Computed values

Task: estimate the HSE06 on r2SCAN geometries result for an O atom (bonded to 2 In, 1 Ga and 1 Zn; 3.57 Å from the defect) at an O vacancy holding two H (charge 0; as two H on metals; the missing O was bonded to 3 In; nearest metals In at 2.0 Å, In at 2.2 Å, In at 2.5 Å, Zn at 2.6 Å and In at 3.6 Å) in amorphous oxide with a metal composition of In:Ga:Zn = 3:1:1 (remark: such values missed their lab check; a learned potential made the glass).
Answer: NQCC C_Q for ¹⁷O 3.12 MHz

Q: What does r2SCAN with semicore states give for an O atom (bonded to 2 In and 1 Ga at 1.84 to 2.38 Å) in indium gallium oxide (amorphous, 3 In per 1 Ga) (defect-free, quenched sample 1) (remark: such values missed their lab check; a learned potential made the glass)?
A: The NQCC C_Q for ¹⁷O is 5.22 MHz.

Q: What does LAK on r2SCAN geometries give for an O atom (bonded to 3 In and 1 Ga; 2.86 Å from the defect) at an O vacancy (charge 0; the missing O was bonded to 4 In; nearest metals In at 1.7 Å, In at 2.3 Å, In at 2.6 Å, In at 2.7 Å and Ga at 3.4 Å) in amorphous oxide with a metal composition of In:Ga:Zn = 10:1:1 (remark: such values missed their lab check; a learned potential made the glass; it may ionize in a larger cell)?
A: The NQCC C_Q for ¹⁷O is 0.98 MHz.

Task: estimate the HSE06 on r2SCAN geometries result for an O atom (bonded to 2 Ga and 1 Zn; 3.24 Å from the defect) at an O vacancy holding one H (charge -1; as H on metal; the missing O was bonded to 1 In, 1 Ga and 2 Zn; nearest metals Ga at 1.7 Å, Zn at 1.9 Å, In at 2.4 Å, Zn at 2.5 Å and Ga at 3.5 Å) in a-InGaZnO4 cooled at a rate of 3 × 10¹² K/s (remark: such values missed their lab check; a learned potential made the glass; it may ionize in a larger cell; metals trap two of the electrons, and in HSE06 such forms are almost never as stable as charge +1).
Answer: NQCC C_Q for ¹⁷O 4.49 MHz

Task: estimate the HSE06 on r2SCAN geometries result for an O atom (bonded to 2 In and 1 Ga at 1.84 to 2.15 Å) in amorphous oxide with a metal composition of In:Ga:Zn = 2:1:1 (defect-free, quenched sample 3) (remark: such values missed their lab check; a learned potential made the glass).
Answer: NQCC C_Q for ¹⁷O 6.05 MHz

Q: What does LAK on r2SCAN geometries give for an O atom (bonded to 1 In, 1 Ga and 2 Zn; 3.47 Å from the defect) at interstitial H (charge -1; as a hydroxyl; nearest metals Zn at 2.5 Å, Zn at 2.6 Å, In at 2.7 Å, Ga at 3.0 Å and Zn at 3.0 Å) in amorphous In-Ga-Zn oxide (In:Ga:Zn = 1:3:6) (remark: such values missed their lab check; a learned potential made the glass; it may ionize in a larger cell; metals trap two of the electrons, and in HSE06 such forms are almost never as stable as charge +1; includes a lasting rearrangement of the glass)?
A: The NQCC C_Q for ¹⁷O is 3.76 MHz.

Q: What does r2SCAN with semicore states give for an O atom (bonded to 2 In and 1 Ga at 1.84 to 2.28 Å) in indium gallium oxide (amorphous, 2 In per 1 Ga) (defect-free, quenched sample 1) (remark: such values missed their lab check; a learned potential made the glass)?
A: The NQCC C_Q for ¹⁷O is 4.01 MHz.

Q: What does HSE06 on r2SCAN geometries give for an O atom (of a hydroxyl; neighbours Ga at 1.87 Å (which has 4 O), Ga at 2.22 Å (4 O), In at 2.36 Å (6 O); H at 0.987 Å; 0.99 Å from the defect) at interstitial H (charge -1; as a hydroxyl; nearest metals Ga at 2.4 Å, Ga at 2.5 Å, In at 2.7 Å, In at 2.7 Å and Ga at 2.7 Å) in indium gallium oxide (amorphous, 1 In per 1 Ga) (remark: such values missed their lab check; a learned potential made the glass; metals trap two of the electrons, and in HSE06 such forms are almost never as stable as charge +1; includes a lasting rearrangement of the glass)?
A: The NQCC C_Q for ¹⁷O is -5.01 MHz and the EFG tensor asymmetry is 0.39.

Task: estimate the HSE06 on r2SCAN geometries result for an O atom (bonded to 4 Zn at 1.91 to 2.13 Å) in indium zinc oxide (amorphous, 1 In per 5 Zn) (defect-free, quenched sample 2) (remark: such values missed their lab check; a learned potential made the glass).
Answer: NQCC C_Q for ¹⁷O 2.95 MHz

Task: estimate the r2SCAN with semicore states result for an O atom (bonded to 2 Ga and 1 Zn at 1.85 to 1.99 Å) in amorphous oxide with a metal composition of In:Ga:Zn = 2:1:2 (defect-free, quenched sample 3) (remark: such values missed their lab check; a learned potential made the glass).
Answer: NQCC C_Q for ¹⁷O 3.80 MHz

Q: What does LAK on r2SCAN geometries give for an O atom (bonded to 1 In and 3 Zn at 1.91 to 2.11 Å) in indium zinc oxide (amorphous, 1 In per 3 Zn) (defect-free, quenched sample 4) (remark: such values missed their lab check; a learned potential made the glass)?
A: The NQCC C_Q for ¹⁷O is -1.15 MHz.

Task: estimate the HSE06 on r2SCAN geometries result for an O atom (bonded to 3 In and 1 Zn; 3.47 Å from the defect) at interstitial H (charge -1; as a hydroxyl; nearest metals In at 2.6 Å, In at 2.8 Å, Zn at 2.8 Å, In at 2.9 Å and Zn at 3.0 Å) in amorphous oxide with a metal composition of In:Ga:Zn = 4:2:3 (remark: such values missed their lab check; a learned potential made the glass; it may ionize in a larger cell; metals trap two of the electrons, and in HSE06 such forms are almost never as stable as charge +1).
Answer: NQCC C_Q for ¹⁷O 2.80 MHz

Q: What does HSE06 on r2SCAN geometries give for an O atom (bonded to 2 In, 1 Ga and 1 Zn; 2.66 Å from the defect) at interstitial H (charge -1; as a hydroxyl; nearest metals Ga at 2.3 Å, Ga at 2.8 Å, In at 2.9 Å, Zn at 2.9 Å and In at 3.3 Å) in amorphous oxide with a metal composition of In:Ga:Zn = 2:2:1 (remark: such values missed their lab check; a learned potential made the glass; metals trap two of the electrons, and in HSE06 such forms are almost never as stable as charge +1; includes a lasting rearrangement of the glass)?
A: The NQCC C_Q for ¹⁷O is 3.25 MHz.

Q: What does LAK on r2SCAN geometries give for an O atom (bonded to 3 Ga at 1.80 to 1.96 Å) in amorphous-phase Ga2O3 (defect-free, quenched sample 2) (remark: such values missed their lab check; a learned potential made the glass)?
A: The NQCC C_Q for ¹⁷O is 4.58 MHz.

Q: What does r²SCAN give for an O atom (bonded to 4 In; 2.74 Å from the defect) at interstitial H (charge -1; as H on metal; nearest metals Zn at 1.7 Å, In at 2.0 Å, In at 2.8 Å, In at 3.0 Å and Zn at 3.1 Å) in amorphous In-Ga-Zn oxide (In:Ga:Zn = 5:1:6) (remark: such values missed their lab check; a learned potential made the glass; usually not the lowest form at this charge)?
A: The NQCC C_Q for ¹⁷O is 1.74 MHz and the EFG tensor asymmetry is 0.57.

Task: estimate the HSE06 on r2SCAN geometries result for an O atom (bonded to 1 In, 1 Ga and 1 Zn at 1.86 to 2.13 Å) in amorphous oxide with a metal composition of In:Ga:Zn = 5:1:3 (defect-free, quenched sample 4) (remark: such values missed their lab check; a learned potential made the glass).
Answer: NQCC C_Q for ¹⁷O 4.94 MHz